compound	system	theory	remark	result
thermal ALD of TiN on N/Ti-terminated TiN(100) using TiCl₄ and then (CH₃)₂NNH₂	doses: 10 Pa for 2 s then 100 Pa for 10 s, with 5 s purges	a mean-field microkinetic model on optB88-vdW//rev-vdW-DF2 (worse than guessing on published processes)	this model missed its lab check; the model lacks some of a nitride's states, so a lack of growth may be false; no growth of TiN; that may be false, as this functional puts deposition too far uphill	net N GPC at 400 °C 0.017 atoms/nm²; net Ti GPC at 400 °C 0.017 atoms/nm²
rearranged form of fluorinated β-Ga2O3(010), with terminal F and bridging F	recoil ejection of O from the surface, O atom 1.75 Å below the topmost atom, with 3 O-Ga bonds to the surface, 9.664 eV recoil along the outward surface normal, 1.37 nm² cell, 0 K, single trajectory	r2SCAN molecular dynamics	-	maximum restoring force on the O atom 5.85 eV/Å; O height change z − z_0 at the peak restoring force 1.42 Å; polar angle of the outgoing velocity as the O comes free 32 deg; lateral kinetic energy of the O atom as it clears the surface 0.14 eV; kinetic energy E_k of the slab as the oxygen atom comes free of the surface 0.74 eV; greatest atomic displacement in the substrate at the instant the recoiling O escapes 0.71 Å